## spinel zinc indate (#227)
HSE06 results
calculated smallest direct band-gap energy Eg,dir: 2.97 eV
calculated energy gap including spin-orbit interaction: 2.95 eV

## K₂V₃O₈ (potassium vanadium oxide) (#100)
r2SCAN+U, with HSE06's ε∞ results
highest optical phonon frequency for q → 0 including the nonanalytic term: 1050 cm-1
zero-frequency birefringence: 0.93

## gamma''-NbNi₃
r2SCAN results
density: 9.27 g/cc
formation energy with respect to competing phases: 8 meV atom⁻¹
E_coh per atom: 5.35 eV per atom
DOS at the Fermi level: 0.38 per eV per atom

## Nb4N5 (I4/m)
anisotropic Eliashberg theory in PBEsol results
Tc (aniso. Eliashberg): 8.2 K